Computed values

crystal	symmetry	system	method	result
InSb with −0.3% applied strain	-	-	HSE with spin-orbit coupling, exact exchange interpolated by composition	lower of the Γ–X and Γ–L valley separations 0.687 eV
monoclinic AlNbO$_{4}$	-	-	r²SCAN+rVV10	net magnetization 0.00 Bohr magnetons per atom
YScNi	P-62m, hexagonal	-	r²SCAN	E$_{form}$ -0.28 eV atom⁻¹
CaLaAgSi$_{2}$(010)	Cmcm, orthorhombic	-	r²SCAN	WF 2.04 eV
Ir$_{3}$In$_{2}$Ga$_{2}$(001)	P4/mmm, tetragonal	-	r²SCAN	WF 4.75 eV
Nb$_{2}$Bi$_{2}$N	P-3m1, trigonal	-	r²SCAN	net magnetization 0.00 Bohr magnetons per atom
ordered Na$_{2}$W$_{0.625}$Mo$_{0.375}$O$_{4}$	P-43m, cubic	lithium interstitial	r²SCAN	binding energy E$_{b}$ of one inserted Li atom -0.29 eV; insertion voltage for a single Li atom -0.29 V; V(host + one Li atom) − V(host) 9.4 Å3; M$_{tot}$(host cell + one Li atom) − M$_{tot}$(host cell) 1 μB
KNaSc2O4	R-3m	-	r²SCAN	ρ 3.55 g/cm³; energy relative to the most stable decomposition products 2 meV atom⁻¹; cohesive energy (E$_{coh}$) 5.74 eV atom⁻¹
TaNBr$_{2}$	Imm2, orthorhombic	-	HSE06	calculated bandgap energy 0.99 eV
AuIn$_{2}$(111)	Fm-3m, cubic	-	r²SCAN+rVV10	WF 4.19 eV
ZrO$_{2}$ with an O vacancy on a threefold site next to Ge and Y (Δμ(O) = −3 eV)	-	-	r²SCAN (Freysoldt)	photoionization energy of the first trapped electron 3.02 eV; U_eff -0.492 eV; binding energy 1.25 eV
Hf$_{2}$TcOs	Fm-3m, cubic	-	r²SCAN	V/N 17.1 Å^3/atom